At the r2SCAN meta-GGA level, hexagonal Ga₂La (P6/mmm, hexagonal) shows a bulk modulus of 73 GPa.
According to r2SCAN meta-GGA, CsSr3Ni8Ge2As6 (P4/mmm) has a bulk modulus of 59 GPa.